First-principles data

According to GGA-PBEsol, diffusion of the N_O-V_O complex in ZnO (zinc oxide) (path: the lowest for long-range travel within one plane, charge +1) (remark: a rival form or path lies close; not checked against measurements) has a ΔVm (> 0 if the migration barrier rises under compression) of 0.3 Å³, a dE_m/dε for in-plane biaxial strain, (001) plane (ε > 0 in tension) of -7 meV/% and a change in migration barrier per unit tensile strain, uniaxial stress along [100] of -2 meV/%. According to HSE, interstitial Mo diffusion in ferroelectric orthorhombic hafnia (path: the lowest for long-range travel along one line, charge +2) (remark: a change of spin could lower the barrier; a rival form or path lies close; not checked against measurements) has a ΔVm (> 0 if the migration barrier rises under compression) of 0.5 Å³, a dE_m/dε for in-plane biaxial strain, (001) plane (ε > 0 in tension) of 67 meV/% and a change in migration barrier per unit tensile strain, uniaxial stress along [100] of 3 meV/%. According to RPBE, Ag migration by the vacancy mechanism in alpha-Ti in P63/mmc (path: the lowest for long-range travel within one plane, on Ti's site, paired with a vacancy of Ti) (remark: a rival form or path lies close; the same calculation in PBEsol missed its lab check) has a ΔVm (> 0 if the migration barrier rises under compression) of 1.4 Å³, a dE_m/dε for in-plane biaxial strain, (001) plane (ε > 0 in tension) of -32 meV/%, a lowest (signed) strain coefficient of the migration energy among orientations, under uniaxial tension along [100] of -47 meV/% and an upper limit over orientations of the slope of hopping barrier versus tensile strain, uniaxial loading along [100] of 65 meV/%. According to HSE, interstitial F diffusion in alpha-quartz germania (path: the lowest for long-range travel along one line, charge -1) (remark: a rival form or path lies close; not checked against measurements) has a ΔVm (> 0 if the migration barrier rises under compression) of -11.0 Å³, a dE_m/dε for in-plane biaxial strain, (001) plane (ε > 0 in tension) of 63 meV/%, a lowest (signed) strain coefficient of the migration energy among orientations, under uniaxial tension along [100] of 23 meV/% and an upper limit over orientations of the slope of hopping barrier versus tensile strain, uniaxial loading along [100] of 24 meV/%. At the HSE level, N migration by the vacancy mechanism in rutile SnO2 in P42/mnm (path: the lowest for long-range travel along one line, on O's site, paired with a vacancy of O, charge +1) (remark: a rival form or path lies close; not checked against measurements) shows a ΔVm (> 0 if the migration barrier rises under compression) of -1.6 Å³, a dE_m/dε for in-plane biaxial strain, (001) plane (ε > 0 in tension) of 66 meV/%, a lowest (signed) strain coefficient of the migration energy among orientations, under uniaxial tension along [100] of -47 meV/% and an upper limit over orientations of the slope of hopping barrier versus tensile strain, uniaxial loading along [100] of 74 meV/%. According to GGA-PBEsol, interstitial Co diffusion in c-indium(III) oxide (path: the lowest for long-range travel, charge +2) (remark: a rival form or path lies close; not checked against measurements) has a ΔVm (> 0 if the migration barrier rises under compression) of 5.4 Å³. At the r²SCAN level, interstitial Ag diffusion in 3C-silicon carbide in F-43m (path: the lowest for long-range travel, charge +1) (remark: a rival form or path lies close; not checked against measurements) shows a ΔVm (> 0 if the migration barrier rises under compression) of 0.9 Å³, a lowest slope of migration energy vs. tensile biaxial strain in the (001) plane among hop orientations of -30 meV/%, a biaxial strain sensitivity of the activation energy for migration, (001) plane, tension positive, signed maximum over orientations of -11 meV/%, a lowest (signed) strain coefficient of the migration energy among orientations, under uniaxial tension along [110] of -147 meV/% and an upper limit over orientations of the slope of hopping barrier versus tensile strain, uniaxial loading along [110] of 116 meV/%. At the RPBE level, diffusion of the Pd_Ru-V_Ru complex in Ru (ruthenium) (path: the lowest for long-range travel) (remark: a rival form or path lies close; the same calculation in PBEsol missed its lab check) shows a ΔVm (> 0 if the migration barrier rises under compression) of 2.7 Å³, a dE_m/dε for in-plane biaxial strain, (001) plane (ε > 0 in tension) of -76 meV/%, a lowest (signed) strain coefficient of the migration energy among orientations, under uniaxial tension along [100] of -52 meV/% and an upper limit over orientations of the slope of hopping barrier versus tensile strain, uniaxial loading along [100] of 20 meV/%. According to RPBE, C migration by the interstitial mechanism in Rh in Fm-3m (path: the lowest for long-range travel) (remark: the same calculation in PBEsol missed its lab check) has a ΔVm (> 0 if the migration barrier rises under compression) of 3.2 Å³, a lowest slope of migration energy vs. tensile biaxial strain in the (111) plane among hop orientations of -216 meV/%, a biaxial strain sensitivity of the activation energy for migration, (111) plane, tension positive, signed maximum over orientations of -22 meV/% and a change in migration barrier per unit tensile strain, uniaxial stress along [100] of -19 meV/%. According to HSE, interstitial Ga diffusion in Si (silicon) (path: the lowest for long-range travel, charge +1) (remark: the same calculation in r2SCAN missed its lab check) has a ΔVm (> 0 if the migration barrier rises under compression) of 2.4 Å³, a dE_m/dε for in-plane biaxial strain, (001) plane (ε > 0 in tension) of -19 meV/%, a lowest (signed) strain coefficient of the migration energy among orientations, under uniaxial tension along [110] of -65 meV/% and an upper limit over orientations of the slope of hopping barrier versus tensile strain, uniaxial loading along [110] of 48 meV/%. According to GGA-PBEsol, Ta diffusion via vacancies in bcc tantalum (path: a nearest-neighbour hop) (remark: this method missed its lab check) has a ΔVm (> 0 if the migration barrier rises under compression) of 0.4 Å³, a lowest slope of migration energy vs. tensile biaxial strain in the (110) plane among hop orientations of -50 meV/%, a biaxial strain sensitivity of the activation energy for migration, (110) plane, tension positive, signed maximum over orientations of 42 meV/% and a change in migration barrier per unit tensile strain, uniaxial stress along [100] of -1 meV/%. At the RPBE level, diffusion of the B_C-V_C complex in B1 titanium carbide (path: the lowest for long-range travel) (remark: a rival form or path lies close; not checked against measurements) shows a ΔVm (> 0 if the migration barrier rises under compression) of 4.8 Å³, a lowest slope of migration energy vs. tensile biaxial strain in the (001) plane among hop orientations of -166 meV/%, a biaxial strain sensitivity of the activation energy for migration, (001) plane, tension positive, signed maximum over orientations of -69 meV/%, a lowest (signed) strain coefficient of the migration energy among orientations, under uniaxial tension along [100] of -75 meV/% and an upper limit over orientations of the slope of hopping barrier versus tensile strain, uniaxial loading along [100] of 3 meV/%. At the r²SCAN level, interstitial Li diffusion in Ge (germanium) (path: the lowest for long-range travel, charge +1) (remark: this method missed its lab check) shows a ΔVm (> 0 if the migration barrier rises under compression) of 3.0 Å³, a dE_m/dε for in-plane biaxial strain, (001) plane (ε > 0 in tension) of -18 meV/%, a lowest (signed) strain coefficient of the migration energy among orientations, under uniaxial tension along [110] of -17 meV/% and an upper limit over orientations of the slope of hopping barrier versus tensile strain, uniaxial loading along [110] of 0 meV/%. At the r²SCAN level, P migration by the vacancy mechanism in CuAu-I ordered InGaAs2 in P-4m2 (an ordered alloy, path: the lowest for long-range travel within one plane, on As's site, paired with a vacancy of As, charge +1) (remark: a rival form or path lies close; not checked against measurements) shows a ΔVm (> 0 if the migration barrier rises under compression) of 13.5 Å³, a dE_m/dε for in-plane biaxial strain, (001) plane (ε > 0 in tension) of -127 meV/%, a lowest slope of migration energy versus tensile strain among orientations, uniaxial stress along [100] (tetragonal axes) of -82 meV/% and an upper limit over orientations of the change in hopping barrier per unit tensile strain, uniaxially stressed along [100] of the tetragonal cell of -43 meV/%. At the r²SCAN level, interstitial Zn diffusion in alpha-aluminum oxide in R-3c (path: the lowest for long-range travel, charge +2) (remark: a rival form or path lies close; not checked against measurements) shows a ΔVm (> 0 if the migration barrier rises under compression) of 9.2 Å³, a dE_m/dε for in-plane biaxial strain, (001) plane (ε > 0 in tension) of 16 meV/%, a lowest (signed) strain coefficient of the migration energy among orientations, under uniaxial tension along [100] of -17 meV/% and an upper limit over orientations of the slope of hopping barrier versus tensile strain, uniaxial loading along [100] of 25 meV/%. At the r²SCAN level, diffusion of the W_Nb-V_Nb complex in Nb (niobium) (path: the lowest for long-range travel) (remark: a rival form or path lies close; an unconfirmed saddle; the same calculation in PBEsol missed its lab check) shows a ΔVm (> 0 if the migration barrier rises under compression) of -0.5 Å³, a lowest slope of migration energy vs. tensile biaxial strain in the (110) plane among hop orientations of -66 meV/%, a biaxial strain sensitivity of the activation energy for migration, (110) plane, tension positive, signed maximum over orientations of 71 meV/% and a change in migration barrier per unit tensile strain, uniaxial stress along [100] of 2 meV/%. According to RPBE, diffusion of the Mg_Al-V_Al complex in Al (aluminum) (path: the lowest for long-range travel) (remark: a rival form or path lies close; the same calculation in PBEsol missed its lab check) has a ΔVm (> 0 if the migration barrier rises under compression) of 3.4 Å³, a lowest slope of migration energy vs. tensile biaxial strain in the (111) plane among hop orientations of -19 meV/%, a biaxial strain sensitivity of the activation energy for migration, (111) plane, tension positive, signed maximum over orientations of -16 meV/%, a lowest (signed) strain coefficient of the migration energy among orientations, under uniaxial tension along [100] of -46 meV/% and an upper limit over orientations of the slope of hopping barrier versus tensile strain, uniaxial loading along [100] of 18 meV/%. At the GGA-PBEsol level, diffusion of the Sn_La-V_La complex in hexagonal lanthana in P-3m1 (path: the lowest for long-range travel within one plane, charge -2) (remark: a rival form or path lies close; depends on the cell's size; not checked against measurements) shows a ΔVm (> 0 if the migration barrier rises under compression) of 15.3 Å³, a dE_m/dε for in-plane biaxial strain, (001) plane (ε > 0 in tension) of -60 meV/%, a lowest (signed) strain coefficient of the migration energy among orientations, under uniaxial tension along [100] of -70 meV/% and an upper limit over orientations of the slope of hopping barrier versus tensile strain, uniaxial loading along [100] of 97 meV/%. At the r²SCAN level, diffusion of the In_C-V_C complex in C (carbon) in Fd-3m (path: the lowest for long-range travel, charge +1) (remark: this method missed its lab check) shows a ΔVm (> 0 if the migration barrier rises under compression) of 7.4 Å³, a lowest slope of migration energy vs. tensile biaxial strain in the (001) plane among hop orientations of -476 meV/%, a biaxial strain sensitivity of the activation energy for migration, (001) plane, tension positive, signed maximum over orientations of -291 meV/%, a lowest (signed) strain coefficient of the migration energy among orientations, under uniaxial tension along [110] of -591 meV/% and an upper limit over orientations of the slope of hopping barrier versus tensile strain, uniaxial loading along [110] of 122 meV/%. According to HSE, diffusion of the Si_Ga-V_Ga complex in monoclinic gallium(III) oxide (path: the lowest for long-range travel within one plane, charge -2) (remark: depends on the cell's size; a rival form or path lies close; not checked against measurements) has a ΔVm (> 0 if the migration barrier rises under compression) of 3.8 Å³, a dE_m/dε for in-plane biaxial strain, (001) plane (ε > 0 in tension) of -141 meV/% and a change in migration barrier per unit tensile strain, uniaxial stress along [100] of 21 meV/%. At the GGA-PBEsol level, interstitial Zn diffusion in ordered Hf0.5Zr0.5O2 in Pc (an ordered alloy, path: the lowest for long-range travel along one line, charge 0) (remark: a rival form or path lies close; not checked against measurements) shows a ΔVm (> 0 if the migration barrier rises under compression) of 3.6 Å³, a dE_m/dε for in-plane biaxial strain, (001) plane (ε > 0 in tension) of -143 meV/% and a change in migration barrier per unit tensile strain, uniaxial stress along [100] of -103 meV/%. At the GGA-PBEsol level, Sn migration by the vacancy mechanism in monoclinic ZrO2 in P21/c (path: the lowest for long-range travel along one line, on Zr's site, paired with a vacancy of Zr, charge -4) (remark: a rival form or path lies close; not checked against measurements) shows a ΔVm (> 0 if the migration barrier rises under compression) of -4.7 Å³, a dE_m/dε for in-plane biaxial strain, (001) plane (ε > 0 in tension) of -9 meV/% and a change in migration barrier per unit tensile strain, uniaxial stress along [100] of 38 meV/%. According to HSE, interstitial Ru diffusion in InP (indium phosphide) (path: the lowest for long-range travel, charge 0) (remark: a rival form or path lies close; the same calculation in r2SCAN missed its lab check) has a ΔVm (> 0 if the migration barrier rises under compression) of 2.0 Å³, a lowest slope of migration energy vs. tensile biaxial strain in the (001) plane among hop orientations of -17 meV/%, a biaxial strain sensitivity of the activation energy for migration, (001) plane, tension positive, signed maximum over orientations of 10 meV/%, a lowest (signed) strain coefficient of the migration energy among orientations, under uniaxial tension along [110] of -31 meV/% and an upper limit over orientations of the slope of hopping barrier versus tensile strain, uniaxial loading along [110] of 14 meV/%. According to GGA-PBEsol, S migration by the interstitial mechanism in wurtzite AlN in P63mc (path: the lowest for long-range travel within one plane, charge -2) (remark: depends on the cell's size; a rival form or path lies close; not checked against measurements) has a ΔVm (> 0 if the migration barrier rises under compression) of 6.2 Å³, a dE_m/dε for in-plane biaxial strain, (001) plane (ε > 0 in tension) of 117 meV/%, a lowest (signed) strain coefficient of the migration energy among orientations, under uniaxial tension along [100] of 10 meV/% and an upper limit over orientations of the slope of hopping barrier versus tensile strain, uniaxial loading along [100] of 68 meV/%.